First-principles data

Formula  Space group  System  Functional  Remark  Result
RhCu6Au  Cmcm  (021) surface  r²SCAN  -  energy of CH4's fragments side by side in r2SCAN 0.01 eV; adsorption energy of whole CH4 in r2SCAN -0.15 eV
TmCuGe  #186  (101̄2) face  r²SCAN  on the Cu side of (10−12), nearest to Cu  energy of CH4's fragments side by side in r2SCAN -0.36 eV
Y₃Rh₂Cu₂Zn₄  #71  (001) face  r²SCAN  on (001), nearest to Cu  energy of CH4's fragments side by side in r2SCAN 0.09 eV